Relaxed structures from a DFT study of C on Sb's site at the Sb core of the 90° Shockley partial in GaSb (F-43m)

They can include metastable forms and reference structures, such as a clean host or a free molecule. Learned potentials proposed many of the starting structures, and made any amorphous part.

The defect in the dipole's cell (CGa288Sb287, charge -1), relaxed in r2SCAN:
576
Lattice="21.2393 -21.3152 0.0118 23.7565 21.3152 -0.032 0 0 17.3492" pbc="T T T"
Sb 22.121 -18.206 0.014
Ga 24.597 -17.306 0.011
Sb 16.974 -14.641 0.011
Sb 24.493 -14.647 0.007
Ga 19.483 -13.75 0.013
Sb 11.881 -11.101 0.022
Sb 19.447 -11.087 0.008
Ga 21.957 -10.203 0.003
Sb 21.99 -7.544 0.002
Ga 24.499 -6.65 -0.005
Ga 9.302 -6.622 0.018
Ga 16.983 -6.643 0
Sb 9.21 -3.956 0.019
Sb 24.621 -3.996 -0.007
Ga 4.142 -3.106 0.02
Ga 19.657 -3.105 -0.002
Sb 20.019 -0.458 0.001
Ga 1.219 0.447 0.037
Sb 22.868 3.099 -0.007
Sb 38.347 3.06 0.008
Sb 15.52 3.241 -0.003
Ga 40.842 4.013 -0.007
Ga 18 4.059 -0.001
Sb 33.099 6.594 0.025
Sb 18.067 6.693 0.004
Sb 25.509 6.652 -0.006
Ga 28.037 7.521 -0.003
Ga 35.626 7.517 -0.003
Ga 20.554 7.564 -0.005
Sb 20.573 10.211 0.002
Sb 28.069 10.19 -0.001
Ga 15.603 11.062 0.024
Ga 23.062 11.103 -0.007
Ga 30.581 11.092 0.015
Sb 23.019 13.76 -0.008
Sb 30.554 13.763 -0.002
Ga 18.041 14.58 -0.016
Ga 25.514 14.646 -0.01
Sb 25.403 17.306 -0.017
Ga 20.381 18.184 -0.021
Sb 3.764 -0.449 0.101
Ga 8.599 0.431 0.078
Ga 33.058 3.9 0.056
Sb 15.567 13.699 0.066
Ga 34.444 -3.243 0.224
Ga 14.954 0.68 0.339
Sb 34.997 -0.677 0.766
Ga 12.665 0.665 1.339
Sb 37.64 -0.652 1.932
Sb 31.096 -0.47 1.919
Sb 13.227 -3.858 2.003
Ga 26.365 0.432 2.021
Sb 11.882 3.158 2.021
Sb 28.192 -14.615 2.149
Sb 30.626 -11.083 2.137
Ga 33.115 -10.235 2.138
Sb 33.09 -7.599 2.122
Ga 13.172 -6.548 2.095
Sb 28.319 -4 2.134
Ga 15.859 -3.04 2.141
Sb 23.783 -0.45 2.123
Ga 42.47 0.462 2.128
Sb 26.669 3.08 2.126
Ga 29.269 3.854 2.073
Ga 7.032 4.06 2.119
Ga 14.291 4.155 2.132
Sb 29.323 6.562 2.126
Ga 9.419 7.603 2.091
Sb 21.636 17.289 2.149
Ga 24.108 18.188 2.148
Sb 18.383 -18.196 2.181
Ga 20.874 -17.296 2.183
Sb 20.752 -14.642 2.177
Ga 15.655 -13.798 2.181
Ga 23.246 -13.754 2.172
Sb 15.652 -11.107 2.171
Sb 23.204 -11.098 2.168
Ga 10.622 -10.168 2.194
Ga 18.177 -10.206 2.179
Ga 25.694 -10.195 2.167
Sb 10.633 -7.468 2.181
Sb 18.215 -7.532 2.184
Sb 25.722 -7.545 2.163
Ga 20.745 -6.655 2.173
Ga 28.214 -6.65 2.152
Sb 5.451 -3.973 2.198
Sb 20.873 -3.992 2.178
Ga 37.994 -3.27 2.175
Ga 23.404 -3.093 2.154
Ga 30.819 -3.115 2.152
Ga 7.959 -3.022 2.233
Sb 16.418 -0.424 2.243
Ga 18.912 0.45 2.201
Sb 4.596 3.103 2.169
Sb 19.155 3.107 2.171
Ga 36.919 3.848 2.169
Ga 21.657 3.997 2.163
Sb 36.885 6.561 2.158
Sb 21.768 6.654 2.165
Sb 14.352 6.767 2.166
Ga 24.27 7.55 2.161
Ga 31.843 7.49 2.203
Ga 16.848 7.57 2.174
Sb 16.849 10.203 2.189
Sb 24.306 10.211 2.165
Sb 31.868 10.189 2.18
Ga 19.328 11.09 2.171
Ga 26.814 11.098 2.165
Sb 19.281 13.736 2.169
Sb 26.787 13.764 2.163
Ga 21.756 14.635 2.162
Ga 29.293 14.676 2.17
Sb 23.745 20.848 2.152
Ga 35.577 -6.802 2.282
Ga 5.078 0.457 2.25
Sb 34.279 2.998 2.285
Sb 35.55 -4.175 2.4
Sb 7.671 -0.358 2.415
Ga 33.505 0.437 2.629
Sb 12.676 -0.376 3.874
Ga 29.894 0.432 4.125
Ga 12.08 -2.972 4.227
Ga 38.634 0.449 4.225
Ga 10.675 4.114 4.218
Sb 10.655 6.744 4.245
Sb 16.969 -14.654 4.344
Sb 24.481 -14.656 4.342
Ga 19.481 -13.762 4.344
Ga 26.959 -13.764 4.334
Sb 19.448 -11.101 4.341
Sb 26.907 -11.118 4.331
Ga 14.394 -10.159 4.33
Ga 21.956 -10.215 4.337
Ga 29.387 -10.242 4.314
Sb 21.991 -7.556 4.335
Sb 29.38 -7.612 4.319
Sb 14.412 -7.464 4.302
Ga 31.878 -6.83 4.319
Ga 24.494 -6.656 4.328
Sb 31.872 -4.218 4.304
Sb 24.616 -4.002 4.32
Ga 19.628 -3.083 4.342
Ga 27.126 -3.116 4.303
Sb 3.743 -0.46 4.348
Sb 27.404 -0.463 4.272
Sb 41.211 -0.466 4.257
Ga 22.58 0.445 4.334
Ga 1.23 0.453 4.322
Sb 30.455 3.042 4.332
Sb 15.441 3.11 4.278
Sb 22.891 3.098 4.322
Sb 38.311 3.095 4.326
Sb 8.208 3.231 4.321
Ga 17.93 3.99 4.335
Ga 25.425 3.984 4.303
Ga 40.835 4 4.31
Sb 18.036 6.646 4.344
Sb 25.529 6.65 4.318
Ga 20.53 7.53 4.335
Ga 28.065 7.506 4.3
Ga 35.63 7.503 4.337
Ga 13.123 7.625 4.325
Sb 20.558 10.183 4.336
Sb 28.1 10.193 4.317
Sb 13.107 10.251 4.323
Ga 23.047 11.085 4.335
Ga 30.614 11.129 4.339
Sb 23.005 13.743 4.332
Sb 30.619 13.822 4.331
Ga 25.499 14.627 4.33
Sb 25.376 17.287 4.321
Ga 20.399 18.198 4.321
Sb 22.125 -18.206 4.35
Ga 24.602 -17.306 4.351
Sb 11.883 -11.11 4.356
Ga 16.959 -6.605 4.35
Ga 9.386 -6.503 4.359
Sb 39.207 -4.072 4.37
Sb 17.051 -3.931 4.36
Sb 9.411 -3.79 4.361
Ga 4.104 -3.121 4.352
Sb 20.018 -0.439 4.412
Ga 15.164 0.436 4.394
Sb 33.096 6.586 4.408
Ga 15.613 11.044 4.369
Sb 15.591 13.669 4.415
Ga 18.044 14.597 4.351
Ga 33.067 3.889 4.466
Ga 34.279 -3.28 4.566
Ga 8.788 0.662 4.689
Sb 33.776 -0.689 5.084
Ga 11.073 0.655 5.692
Sb 31.119 -0.667 6.224
Ga 42.485 0.453 6.426
Sb 11.821 3.147 6.367
Ga 9.427 7.582 6.436
Sb 18.354 -18.207 6.518
Ga 20.853 -17.311 6.518
Sb 20.739 -14.653 6.517
Sb 28.188 -14.611 6.518
Ga 23.235 -13.768 6.513
Ga 15.702 -13.746 6.513
Sb 15.674 -11.074 6.495
Sb 23.189 -11.112 6.51
Sb 30.629 -11.097 6.481
Ga 10.624 -10.174 6.525
Ga 18.196 -10.196 6.507
Ga 25.679 -10.218 6.498
Ga 33.113 -10.237 6.515
Sb 25.696 -7.571 6.5
Sb 33.101 -7.614 6.521
Sb 10.634 -7.475 6.524
Sb 18.231 -7.533 6.501
Ga 20.756 -6.656 6.502
Ga 28.189 -6.709 6.492
Ga 13.17 -6.552 6.493
Sb 28.248 -4.07 6.492
Sb 5.422 -4.009 6.51
Sb 20.884 -3.998 6.496
Sb 13.22 -3.859 6.482
Ga 30.735 -3.267 6.456
Ga 37.95 -3.171 6.52
Ga 7.917 -3.051 6.507
Ga 23.414 -3.103 6.492
Sb 23.774 -0.457 6.505
Sb 37.631 -0.509 6.456
Ga 26.286 0.466 6.474
Sb 4.595 3.112 6.509
Sb 19.141 3.094 6.504
Sb 26.634 3.107 6.496
Ga 14.304 4.023 6.459
Ga 21.659 3.977 6.494
Ga 29.189 3.973 6.487
Ga 37.035 3.985 6.536
Ga 7.042 4.069 6.518
Sb 21.768 6.64 6.5
Sb 29.294 6.639 6.502
Sb 14.323 6.676 6.479
Sb 36.948 6.654 6.507
Ga 16.813 7.538 6.513
Ga 24.277 7.527 6.494
Sb 16.832 10.182 6.541
Sb 24.306 10.19 6.498
Sb 31.863 10.211 6.52
Ga 19.32 11.06 6.506
Ga 26.821 11.056 6.496
Sb 19.287 13.706 6.507
Sb 26.779 13.729 6.493
Ga 21.754 14.638 6.5
Ga 29.277 14.644 6.492
Sb 21.643 17.297 6.497
Ga 24.117 18.198 6.492
Sb 23.793 20.863 6.467
Ga 35.586 -6.787 6.592
Ga 15.817 -3.001 6.554
Sb 7.33 -0.433 6.611
Ga 4.846 0.449 6.556
Ga 18.711 0.45 6.58
Ga 31.828 7.524 6.55
Sb 35.551 -4.157 6.68
Sb 16.096 -0.342 6.737
Sb 34.518 3.057 6.651
Ga 35.198 0.48 6.995
Sb 11.07 -0.409 8.202
Ga 29.41 -10.2 8.65
Sb 14.446 -7.516 8.64
Ga 11.709 -3.003 8.551
Sb 27.553 -0.472 8.59
Sb 41.37 -0.468 8.631
Ga 30.128 0.424 8.574
Ga 38.886 0.438 8.558
Sb 30.484 3.062 8.641
Ga 10.689 4.094 8.556
Sb 10.648 6.722 8.605
Ga 13.128 7.579 8.65
Sb 22.118 -18.209 8.688
Ga 24.594 -17.31 8.685
Sb 24.489 -14.653 8.681
Sb 16.972 -14.64 8.688
Ga 19.482 -13.751 8.688
Ga 26.955 -13.716 8.674
Sb 11.881 -11.102 8.699
Sb 19.443 -11.088 8.684
Sb 26.92 -11.075 8.671
Ga 14.405 -10.196 8.67
Ga 21.953 -10.206 8.679
Sb 29.423 -7.557 8.664
Sb 21.983 -7.547 8.679
Ga 24.49 -6.657 8.672
Ga 31.911 -6.683 8.681
Ga 9.301 -6.624 8.693
Ga 16.986 -6.643 8.675
Sb 39.183 -4.096 8.675
Sb 9.209 -3.958 8.692
Sb 17.111 -3.981 8.668
Sb 24.607 -3.998 8.671
Sb 31.961 -4.038 8.669
Ga 4.141 -3.107 8.694
Ga 19.666 -3.106 8.674
Ga 27.12 -3.112 8.664
Sb 20.045 -0.46 8.681
Ga 1.218 0.445 8.714
Ga 22.574 0.446 8.672
Sb 8.271 3.111 8.657
Sb 22.876 3.096 8.674
Sb 38.341 3.064 8.693
Sb 15.521 3.244 8.668
Ga 25.407 3.988 8.677
Ga 40.839 4.015 8.671
Ga 18.004 4.058 8.672
Sb 25.514 6.647 8.676
Sb 33.101 6.58 8.714
Sb 18.069 6.692 8.678
Ga 28.048 7.494 8.697
Ga 35.625 7.514 8.676
Ga 20.557 7.561 8.669
Sb 13.113 10.209 8.664
Sb 20.574 10.208 8.676
Sb 28.075 10.171 8.682
Ga 15.597 11.073 8.712
Ga 23.064 11.099 8.667
Ga 30.583 11.085 8.691
Sb 23.02 13.756 8.667
Sb 30.554 13.758 8.671
Ga 18.039 14.58 8.668
Ga 25.515 14.641 8.661
Sb 25.404 17.302 8.658
Ga 20.382 18.18 8.668
Sb 3.763 -0.45 8.776
Ga 8.597 0.431 8.751
Ga 33.083 3.877 8.777
Sb 15.56 13.713 8.768
Ga 34.456 -3.23 8.9
Ga 14.958 0.682 9.009
Sb 34.93 -0.652 9.466
Ga 12.665 0.665 10.008
Sb 37.607 -0.647 10.599
Sb 13.228 -3.858 10.675
Sb 11.883 3.158 10.693
Sb 28.192 -14.616 10.826
Ga 23.245 -13.756 10.847
Sb 15.651 -11.109 10.848
Sb 23.201 -11.101 10.843
Sb 30.625 -11.085 10.817
Ga 25.689 -10.201 10.842
Ga 33.115 -10.24 10.841
Sb 25.711 -7.552 10.84
Ga 28.202 -6.664 10.829
Ga 13.172 -6.548 10.769
Sb 28.291 -4.015 10.84
Ga 30.79 -3.159 10.838
Ga 23.404 -3.094 10.844
Ga 15.86 -3.04 10.813
Sb 23.79 -0.451 10.845
Ga 26.368 0.438 10.813
Ga 42.488 0.465 10.826
Sb 4.597 3.102 10.843
Sb 19.157 3.104 10.844
Sb 26.665 3.085 10.839
Ga 21.658 3.995 10.843
Ga 7.032 4.059 10.794
Ga 14.292 4.156 10.804
Sb 36.881 6.557 10.838
Sb 21.769 6.652 10.84
Sb 14.351 6.767 10.84
Ga 24.271 7.548 10.842
Ga 9.418 7.602 10.769
Ga 16.848 7.568 10.848
Sb 24.307 10.209 10.84
Ga 19.329 11.089 10.846
Ga 26.815 11.097 10.839
Sb 19.283 13.735 10.848
Sb 26.788 13.764 10.835
Ga 21.758 14.633 10.837
Ga 29.294 14.676 10.843
Sb 21.642 17.287 10.831
Ga 24.112 18.187 10.825
Sb 23.757 20.848 10.838
Sb 18.387 -18.195 10.857
Ga 20.876 -17.296 10.857
Sb 20.752 -14.643 10.852
Ga 15.653 -13.801 10.858
Ga 10.621 -10.168 10.871
Ga 18.176 -10.208 10.856
Sb 33.089 -7.607 10.857
Sb 10.633 -7.468 10.856
Sb 18.214 -7.533 10.861
Ga 20.745 -6.656 10.852
Sb 5.452 -3.972 10.871
Sb 20.873 -3.992 10.858
Ga 37.956 -3.265 10.86
Ga 7.96 -3.022 10.906
Sb 31.026 -0.513 10.884
Sb 16.421 -0.424 10.913
Ga 18.917 0.447 10.873
Ga 5.08 0.457 10.925
Ga 36.912 3.841 10.86
Ga 29.262 3.859 10.897
Sb 29.321 6.563 10.864
Ga 31.844 7.487 10.892
Sb 16.85 10.202 10.866
Sb 31.869 10.187 10.857
Ga 35.561 -6.753 10.981
Sb 34.273 2.963 11.019
Sb 35.493 -4.115 11.135
Sb 7.672 -0.358 11.089
Ga 33.449 0.4 11.462
Sb 12.674 -0.376 12.543
Ga 12.081 -2.971 12.899
Sb 41.195 -0.464 12.936
Ga 38.606 0.441 12.894
Sb 15.44 3.107 12.948
Ga 10.676 4.112 12.892
Sb 10.656 6.741 12.921
Sb 22.128 -18.205 13.025
Ga 24.604 -17.304 13.026
Sb 16.971 -14.653 13.02
Sb 24.482 -14.654 13.017
Ga 19.482 -13.761 13.019
Ga 26.959 -13.762 13.01
Sb 11.882 -11.11 13.032
Sb 19.449 -11.1 13.017
Sb 26.905 -11.116 13.008
Ga 14.392 -10.159 13.005
Ga 21.958 -10.214 13.014
Ga 29.384 -10.244 12.992
Sb 21.992 -7.557 13.014
Sb 29.367 -7.613 13
Sb 14.41 -7.464 12.977
Ga 31.844 -6.789 13.03
Ga 24.494 -6.657 13.011
Ga 16.957 -6.605 13.026
Ga 9.387 -6.5 13.033
Sb 39.199 -4.065 13.04
Sb 24.609 -4.008 13.007
Sb 17.047 -3.931 13.035
Sb 9.412 -3.788 13.034
Ga 4.109 -3.12 13.027
Ga 19.624 -3.083 13.02
Ga 27.108 -3.113 13.022
Sb 3.751 -0.459 13.026
Sb 27.481 -0.484 13.033
Ga 22.559 0.448 13.031
Ga 1.24 0.455 13.004
Sb 22.882 3.099 13.007
Sb 38.322 3.093 13.002
Sb 8.209 3.23 12.996
Ga 17.929 3.987 13.007
Ga 25.416 3.986 13.008
Ga 40.842 4.002 12.984
Sb 18.037 6.642 13.014
Sb 25.525 6.654 13.003
Ga 20.528 7.53 13.007
Ga 28.054 7.533 13.002
Ga 35.627 7.503 13.015
Ga 13.126 7.616 13.006
Sb 13.111 10.24 13.012
Sb 20.56 10.183 13.008
Sb 28.095 10.212 13.001
Ga 15.613 11.048 13.042
Ga 23.048 11.086 13.008
Ga 30.612 11.137 13.014
Sb 23.008 13.743 13.006
Sb 30.619 13.828 13.004
Ga 18.043 14.603 13.026
Ga 25.5 14.631 13.001
Sb 25.381 17.289 12.995
Ga 20.394 18.201 12.995
Sb 31.776 -4.163 13.051
Sb 20.003 -0.438 13.094
Ga 15.16 0.434 13.063
Sb 30.488 2.892 13.101
Sb 33.095 6.584 13.091
Sb 15.59 13.676 13.088
Ga 33.044 3.887 13.179
Ga 34.153 -3.186 13.312
Ga 30.078 0.159 13.326
Ga 8.789 0.661 13.364
Sb 33.293 -0.667 14.065
Ga 11.074 0.653 14.366
C 31.109 -0.745 14.853
Sb 11.822 3.144 15.042
Ga 30.754 -2.757 15.073
Sb 37.511 -0.516 15.082
Ga 42.484 0.455 15.094
Ga 14.306 4.013 15.134
Ga 9.429 7.581 15.112
Sb 23.792 20.865 15.14
Sb 18.364 -18.203 15.19
Ga 20.861 -17.304 15.192
Sb 20.747 -14.645 15.192
Sb 28.189 -14.61 15.193
Ga 23.244 -13.754 15.188
Ga 15.706 -13.74 15.187
Sb 15.676 -11.07 15.17
Sb 23.206 -11.093 15.185
Sb 30.628 -11.097 15.156
Ga 10.623 -10.17 15.2
Ga 18.197 -10.194 15.182
Ga 25.698 -10.183 15.174
Ga 33.109 -10.231 15.192
Sb 33.092 -7.604 15.198
Sb 10.634 -7.473 15.199
Sb 18.231 -7.531 15.177
Sb 25.736 -7.527 15.177
Ga 20.755 -6.655 15.179
Ga 13.169 -6.551 15.168
Ga 28.237 -6.627 15.168
Sb 5.425 -4.006 15.186
Sb 20.879 -3.998 15.174
Sb 28.354 -3.969 15.172
Sb 13.217 -3.859 15.156
Ga 37.922 -3.167 15.179
Ga 23.406 -3.102 15.175
Ga 7.92 -3.05 15.182
Ga 15.812 -3.001 15.228
Sb 23.763 -0.457 15.19
Ga 26.281 0.438 15.179
Ga 4.851 0.45 15.234
Sb 4.597 3.114 15.184
Sb 19.132 3.094 15.18
Sb 26.647 3.09 15.174
Ga 21.646 3.982 15.17
Ga 29.214 3.967 15.165
Ga 37.055 3.995 15.206
Ga 7.044 4.069 15.194
Sb 21.762 6.644 15.175
Sb 29.294 6.637 15.178
Sb 14.328 6.665 15.155
Sb 36.955 6.661 15.179
Ga 16.816 7.532 15.183
Ga 24.268 7.536 15.17
Ga 31.82 7.54 15.22
Sb 16.838 10.175 15.207
Sb 24.303 10.198 15.173
Sb 31.86 10.221 15.193
Ga 19.323 11.06 15.177
Ga 26.812 11.079 15.171
Sb 19.292 13.706 15.176
Sb 26.776 13.745 15.168
Ga 21.758 14.639 15.172
Ga 29.279 14.648 15.167
Sb 21.647 17.298 15.165
Ga 24.12 18.2 15.164
Ga 35.575 -6.776 15.253
Sb 35.521 -4.146 15.34
Sb 7.333 -0.433 15.287
Ga 18.687 0.452 15.254
Sb 34.543 3.082 15.325
Sb 16.08 -0.341 15.411
Ga 35.067 0.479 15.686
Ga 30.436 0.159 16.638
Sb 11.072 -0.408 16.878
Ga 11.709 -3.002 17.227
Sb 27.693 -0.478 17.204
Ga 38.831 0.422 17.177
Sb 30.538 2.896 17.207
Ga 10.689 4.091 17.231
Ga 26.959 -13.707 17.348
Sb 26.928 -11.062 17.344
Ga 14.404 -10.194 17.344
Ga 29.418 -10.183 17.322
Sb 14.444 -7.515 17.314
Sb 29.436 -7.534 17.334
Ga 31.899 -6.584 17.315
Sb 39.183 -4.094 17.324
Sb 17.105 -3.981 17.343
Sb 31.922 -3.907 17.256
Ga 27.125 -3.081 17.31
Sb 41.335 -0.467 17.278
Ga 22.536 0.451 17.33
Sb 8.271 3.11 17.332
Ga 25.401 3.992 17.328
Sb 10.649 6.719 17.279
Ga 13.131 7.569 17.32
Sb 13.119 10.198 17.327
